Simulation summary

Compound	Space group	Theory	Transverse acoustic velocity vT in polycrystalline form [km/s]	Debye characteristic temperature from elastic data [K]
AlIn2GaP3Sb	Pm	HSE	2.922	330.6
BaMo2WSe3	P21/m, monoclinic	PET-MAD-S 1.6 (machine-learned potential)	1.898	221.4
Ga2Al2S2TeSe3	P1	PET-OMAD-S (machine-learned potential)	2.227	251.9
Li3Hg2In3Se6S2	P1, triclinic	SevenNet-0 (machine-learned potential)	1.579	175.6
Sr2Mg3CdSb2Bi2	Cm	PET-OMat-S (machine-learned potential)	1.940	202.5
NbV2Ru6Zn3	Immm, orthorhombic	r²SCAN	3.000	419.1
SrCaMg4Al4N8	P1, triclinic	PET-OMAD-S (machine-learned potential)	4.688	674.2
RuIrCu3Al5	Cm, monoclinic	MACE-MPA-0 (machine-learned potential)	2.942	400.3